DFT results

- monoclinic Ge3 Pd1 Pt7 Si5 in Pm, #6, V(Pt)⁰ (next to 1 Ge, 4 Pt and 5 Si), 32-atom cell: vdW-DF3-opt1 D(E) averaged from about 0.4 eV below to about 0.4 eV above EF 0.273 states/eV per atom